Computed values

[r²SCAN] ScAuIn in P63/mmc: lattice constant a = 4.812 Å, lattice constant c = 6.035 Å, density = 9.789 g/cm³, mean distance to the nearest neighbour = 2.858 Å, shortest distance between two atoms = 2.778 Å
[r²SCAN+SOC] NbMo5Ir2 in P-4m2: density of states within about 0.4 eV of the Fermi level = 1.008 states/eV per atom
[HSE06] monoclinic Ga2AlLi3O6 in #12, zinc-for-lithium substitution (site 2 of 2), 1 in 12 (remark: doubtful: it includes the strain energy of another functional's geometry): substitution energy = 5.20 eV
[PBEsol0] monoclinic ordered Ga0.5Al0.5P0.25As0.75 in #8: computed widest gap near the Fermi level = 2.556 eV, computed gap between filled and empty levels = 2.556 eV
[PBEsol] Fe2CoNi3 in P-3m1: lowest optical phonon at the zone centre (negative if imaginary) = 76.20 cm⁻¹
[r²SCAN] tetragonal RhMoZrHf in #99, neutral molybdenum on the rhodium site, 32-atom cell: density of states within about 0.4 eV of the Fermi level = 0.805 states/eV per atom
[r²SCAN] cubic Al5S8 in #216: volume = 18.6 Å³ per atom
[AM05] Fe2Sb3 in R-3c: computed band gap = 0.00 eV
[PBEsol] Heusler AlCo2Nb, tungsten-for-niobium substitution, 1 in 8: density of states within about 0.4 eV of the Fermi level = 0.562 states/eV per atom, spin polarisation near the Fermi level = -3.23 %, net spin moment of the cell = 16.73 μB, largest spin moment on one atom = 1.054 μB
[PBEsol] trigonal Zn3HgCd2S6 in #156, arsenic-for-sulfur substitution (next to 1 Hg and 3 Zn), 1 in 18 (remark: doubtful: the moment doesn't fit the electron count, so bands are partly filled on this k-mesh): net spin moment of the cell = 0.513 μB, largest spin moment on one atom = 0.091 μB
[evGW@r²SCAN] orthorhombic NbCl2I2 in #71: computed widest gap near the Fermi level = 2.363 eV, computed gap between filled and empty levels = 2.363 eV
[HSE06] Sc2ZnAl3 in R-3m, Hf substituting for Sc, 1 in 8: substitution energy = 0.21 eV